At the r2SCAN+SOC level, the orthorhombic IrCuAl₂(110) surface (Cmme, #67) (film thickness 10.8 Å) shows a work function of 4.79 eV.

At the r2SCAN+rVV10 level, a nanosheet of 2H-WTe₂ (2 ML) shows an EA of 3.66 eV.

At the PET-MAD-S 1.6 (machine-learned potential) level, monoclinic WMo₆ (C2/m, #12) shows a formation energy of 0.00 eV/atom.

According to RPBE, a neutral gallium-on-tellurium antisite defect in a sheet of GaTe (36-atom supercell) has a highest spin moment of any atom of 0.235 μB.

According to GGA-PBEsol, a neutral O vacancy (site 4 of 4) in SrCaRu2O6 (Amm2) (30-atom cell, from the pure elements) has a defect formation energy of 3.64 eV.

According to MACE-MPA-0+D3(BJ) (machine-learned potential), monoclinic ordered Sn₀.₂₅Ge₀.₅Si₀.₂₅O₂ (Pm, #6) has a cell volume per atom of 9.8 Å³/atom.

At the r2SCAN meta-GGA level, a neutral O vacancy in Na3OCl (Pm-3m) (40-atom cell) shows a mean radial displacement of the defect's first coordination shell (positive outward) of 0.056 angstrom and a maximum atomic displacement in the host lattice of 0.056 angstrom.

According to GGA-PBEsol, the (010) surface of TiCrH (Amm2) (6.4 Å film) (remark: doubtful) has a work function of 3.79 eV.

At the revPBE+D3(BJ) level, the tetragonal SnCuO₂(100) surface (P4/nmm, #129) (film thickness 5.7 Å) shows a density of electronic states g(E) within roughly 0.2 eV on either side of the Fermi level of 0.398 states/eV per atom.

According to PET-MAD-S 1.6+D3(BJ) (machine-learned potential), a nanosheet of monoclinic Bi₃SbSe₃Te₃ (Pm, #6) (1 layer thick) has a formation energy of -0.24 eV/atom.

At the GGA-PBE level, substitutional aluminum on the silicon site in beta-Si₃N₄ (1 out of 12) shows a substitutional energy of 1.29 eV.

At the GGA-PBE level, cubic ordered Al₀.₂₅Ga₀.₇₅Sb (P4̄3m, #215) shows a Γ-point frequency of the computational cell's topmost phonon branch of 299.9 cm-1 and a formation energy referenced to the F4̄3m phases of GaSb and AlSb of 2.952 meV/atom.

According to GGA-PBE, neutral interstitial silicon in monoclinic ordered Ge₀.₅Si₀.₅O₂ (P2₁, #4) (24-atom supercell) has a calculated widest band gap in the vicinity of the Fermi level of 2.238 eV and a calculated HOMO-LUMO energy gap ΔE_HL of 1.670 eV.

At the HSE06 hybrid DFT level, a (010) thin film of V₂O₅ (~12 Å thick, outermost O replaced by Se) shows a calculated lowest direct band-gap energy E_dir of 1.944 eV.

Experiment gives MgO (Fm-3m) an ionisation energy of 6.7 eV (MIES). According to GGA-PBE, the rock salt MgO(110) surface (film thickness 11.9 Å) has a valence band maximum below the vacuum level of 4.35 eV.

According to HSE06 hybrid DFT, a neutral missing niobium atom (site 1 of 3) in orthorhombic ordered Ta₀.₂₅Nb₀.₇₅N (Pmm2, #25) (32-atom supercell) (remark: doubtful: the step to a band edge, which was taken from another method's bands, may not hold here) has a calculated HOMO-LUMO energy gap ΔE_HL of 0.000 eV.